First-principles data

With DFT-r2SCAN, we obtain for Tm2GeS (I41/amd) a modulus of rigidity (G) of 60 GPa and an elastic modulus of 145 GPa.

Calculations on Cd(SH)Cl (P6$_{3}$mc, hexagonal) with r²SCAN+rVV10 yield an E$_{f}$ of -0.8 eV per atom.

With DFT-r2SCAN, we obtain for the (01$\bar{1}$1) facet of Y$_{8}$BiSc$_{18}$N$_{27}$ (P$\bar{3}$m1, trigonal) (remark: may be polar) a surface energy γ of 1.6 J/m².

With DD-RSH-CAM with spin-orbit coupling, we obtain for InSbSe (Pnma, orthorhombic) a calculated E$_{gap}$ of 1.1 eV.

Calculations on the (001) facet of D022-TiGa$_{3}$ with DFT-r2SCAN yield a surface energy γ of 1.6 J/m².

Calculations on TmNbSi (P4/nmm, tetragonal) with DFT-r2SCAN yield an E$_{f}$ of -0.7 eV per atom.

With r²SCAN+U (on a learned potential's structures, which DFT didn't relax again where its forces were small, with any size correction from that potential's own relaxations), we obtain for NiGeO$_{2}$ (P1, triclinic) (remark: here with no correction for the supercell's size) an E$_{m}$(V_O) along the lowest-barrier path of 1.70 eV.

Calculations on NbNi$_{2}$Ir (Pmmn, orthorhombic) with DFT-r2SCAN yield a V/N of 13 A^3/atom.

Calculations on the (110) facet of CsAg (Pm$\bar{3}$m, cubic) with the study of adsorption in HSE06 (starting from r²SCAN's structures) (remark: at this coverage) yield a ΔE$_{ads}$(COOH) at the HSE06 level of -0.62 eV.

With the study of a defect (r²SCAN+rVV10, against HSE06's band edges), we obtain for As$_{\mathrm{Te}}$ in ordered Cd$_{0.75}$Zn$_{0.25}$Te (I$\bar{4}$2m, tetragonal) a ΔE$_{f}$ of the defect at midgap under optimal growth conditions for its formation of 0.37 eV and an E$_{form}$ (lowest-energy defect site, midgap E$_{F}$, growth conditions favouring the defect) of 0.37 eV.

With DFT-r2SCAN, we obtain for SrZr$_{2}$Rh$_{3}$ (P4/mmm, tetragonal) an E$_{f}$ of -0.7 eV per atom.

With DFT-r2SCAN, we obtain for BeSi$_{12}$O$_{24}$ (P1, triclinic) (ISPIN = 1) a ρ$_{calc}$ of 1.84 g/cc and a cohesive energy E$_{c}$ of 6.33 eV per atom.

Calculations on AgAl$_{3}$As$_{2}$Te$_{2}$ (P$\bar{4}$m2, tetragonal) with DFT-r2SCAN yield a bulk modulus of 60 GPa.

Calculations on Li (Fm$\bar{3}$m, cubic) with DFT-r2SCAN yield a ρ$_{calc}$ of 0.55 g/cc, an energy above the convex hull of competing phases of -1 meV/atom, a cohesive energy E$_{c}$ of 1.58 eV per atom and a D(E$_{F}$) of 0.47 per eV per atom. In the lab, it shows a density of 0.5445 g/cm³ (ccp, 78 K). In the lab, Li (Im-3m) shows a cohesive energy of 38.1 kcal/mol (298 K).

With RPBE, we obtain for the (0001) facet of Pt$_{2}$InTe$_{3}$ (P$\bar{3}$m1, trigonal) (remark: relaxed again to a c axis 11% longer than its try's) a DFT (RPBE) adsorption energy for O* of 2.39 eV, an energy of adsorption of CO (GGA-RPBE) of -0.01 eV and a RPBE adsorption energy of O relative to that of CO of 2.406 eV.

Calculations on Pr$_{2}$HgO$_{2}$ (I4/mmm, tetragonal) with DFT-r2SCAN yield an E$_{f}$ of -2.5 eV per atom.

With DFT-r2SCAN, we obtain for the (21$\bar{1}$) facet of FeGaO$_{4}$ (P2$_{1}$/c, monoclinic) a surface energy γ of 1.2 J/m².

Calculations on h-ZrRuP (P$\bar{6}$2m, hexagonal) with DFT-r2SCAN yield a bulk modulus of 223 GPa.

Calculations on Mg$_{2}$ZnSeS$_{2}$ (Cmc2$_{1}$, orthorhombic) with DFT-HSE06 yield a calculated E$_{g}$ (direct) of 3.88 eV.

With DFT-r2SCAN, we obtain for Sc$_{4}$C (Pm$\bar{3}$m, cubic) (ISPIN = 1) a V/N of 20 A^3/atom.

Calculations on Cd$_{3}$In$_{2}$Te$_{6}$ (R3, rhombohedral) with r²SCAN+rVV10 yield a net magnetization of 0.0 Bohr magnetons per atom.

With r²SCAN+rVV10, we obtain for Fe3Al2Ge (C2/m) a largest atomic magnetic moment of 2.25 μB, a magnetization of 0.00 T and an absolute DOS spin polarization at E$_{F}$ of 0.00 %.

Calculations on Hf$_{2}$Ru$_{3}$Sb$_{2}$ (R3m, rhombohedral) with r²SCAN+rVV10 yield an E$_{f}$ of -0.7 eV per atom.

Calculations on Fe2WO6 (P42/mnm) with r²SCAN+U+rVV10 yield a modulus of rigidity (G) of 100 GPa and an elastic modulus of 261 GPa.

With r²SCAN+rVV10, we obtain for CrTe3 (P21/c) a V/N of 29 A^3/atom.

With r²SCAN+rVV10, we obtain for AgAlP2S6 (C2) a net magnetization of 0.0 Bohr magnetons per atom.

Calculations on Y$_{3}$InN (Pm$\bar{3}$m, cubic) with r²SCAN+rVV10 yield a bulk modulus of 94 GPa.

Calculations on BaC$_{4}$O$_{4}$ (I4/mcm, tetragonal) with r²SCAN+rVV10 yield a modulus of rigidity (G) of 20 GPa and an elastic modulus of 53 GPa.

Calculations on CuAlTeSe (I212121) with the study of doping limits (r²SCAN, against HSE06's band edges) yield a p-type Fermi level limit above E$_{v}$ of -0.09 eV and an upper limit of the Fermi level under n-type doping, measured down from the CBM of 0.892 eV.

With r²SCAN+rVV10, we obtain for the (110) facet of half-Heusler NbCoSn a depth of the conduction band minimum below the vacuum level in semilocal DFT of 3.68 eV and a semilocal ionisation potential IP = E$_{vac}$ − E$_{V}$ of 4.84 eV.

Calculations on YAlO$_{3}$ (P6$_{3}$cm, hexagonal) with DFT-r2SCAN yield a ρ$_{calc}$ of 4.66 g/cc, an energy above the convex hull of competing phases of 98 meV/atom and a cohesive energy E$_{c}$ of 6.79 eV per atom. As measured, YAlO3 (orthorhombic perovskite, Pnma) has a density of 5.35 g/cm³.

With RPA, on RPBE's structures, we obtain for the (110) facet of Fe$_{8}$Al (I4/mmm, tetragonal) (sites: 1) an E$_{ads}$(H) from the RPA of -0.52 eV, an E$_{ads}$(N) from the RPA of -0.03 eV and a RPA adsorption energy of H relative to that of N of -0.49 eV.